Simulation summary

Q: What does PBEsol ΔSCF on r²SCAN geometries give for the Ti-Zn pair (TiIn–ZnIn) in cubic In2O3 (charge 0, on the In site with 6 O at 2.18 Å and the In site with 6 O at 2.13 to 2.23 Å, atom: Ti with 6 O at 1.86 to 2.14 Å, part of the defect) (remark: such values missed their lab check, which had only other elements)?
A: The Ti 2p core-level binding energy shift relative to substitutional Ti on the In site in charge state +1 is -0.44 eV.